Within r2SCAN+rVV10, a single Pb adatom on clean tetragonal W2N(001) (β-Mo2N structure) (remark: this method missed its lab check on barriers; the slab's magnetism may be an artefact; the surface is metastable, as it has a lower form) is found to have a lowest hopping diffusion barrier of 1.058 eV.
Within DFT-PBEsol, isolated Ag(ads) on biaxially strained Mo(110) (ε = −3%, compressive) (remark: not checked against measurements) is found to have a lowest hopping diffusion barrier of 0.179 eV.
one adsorbed P atom on an Ti(0001) substrate was studied in RPBE (remark: the same calculation in r2SCAN+rVV10 missed its lab check on barriers), where its lowest hopping diffusion barrier equals 0.111 eV.
Within RPBE, one adsorbed H atom on an Pd(100) substrate (remark: the same calculation in r2SCAN+rVV10 missed its lab check on barriers; the saddle is unconfirmed; the slab's magnetism may be an artefact) is found to have a lowest hopping diffusion barrier of 0.033 eV.
Within r2SCAN+rVV10, the Hf monomer on monolayer WS2 (remark: this method missed its lab check on barriers; the adatom is metastable, as it's lower once it enters or rearranges the surface; functionals disagree on its spin) is found to have a lowest hopping diffusion barrier of 0.689 eV.
a lone H adatom on W-terminated WC(0001) with nothing else adsorbed was studied in rev-vdW-DF2 (remark: the same calculation in r2SCAN+rVV10 missed its lab check on barriers), where its lowest hopping diffusion barrier equals 0.359 eV.
one adsorbed Zr atom on an Cu(111) substrate was studied in DFT-PBEsol (remark: the same calculation in r2SCAN+rVV10 missed its lab check on barriers; functionals disagree on its spin), where its lowest hopping diffusion barrier equals 0.035 eV.
a lone W atom adsorbed on Rh(111) with both in-plane lattice constants expanded by 3% was studied in r2SCAN+rVV10 (remark: not checked against measurements; the slab's magnetism may be an artefact), where its lowest hopping diffusion barrier equals 0.478 eV.
a single Cu adatom on a bare TiO2 anatase (101) slab was studied in r2SCAN+rVV10 (remark: this method missed its lab check on barriers), where its lowest hopping diffusion barrier equals 1.145 eV.
a single Co adatom on diamond(111), with one H on each top C atom was studied in DFT-PBEsol (remark: the same calculation in r2SCAN+rVV10 missed its lab check on barriers; it has partly or wholly broken a bond of the surface), where its lowest hopping diffusion barrier equals 0.799 eV.
a single Re adatom on Ir(100) was studied in r2SCAN+rVV10 (remark: this method missed its lab check on barriers), where its lowest hopping diffusion barrier equals 1.619 eV and its activation energy for adatom exchange with a surface atom equals 0.784 eV.
Within r2SCAN+rVV10, one adsorbed Ta atom on an Pt(100) substrate (remark: this method missed its lab check on barriers; the adatom is metastable, as it's lower once it enters or rearranges the surface) is found to have a lowest hopping diffusion barrier of 2.212 eV and an activation energy for adatom exchange with a surface atom of 0.150 eV.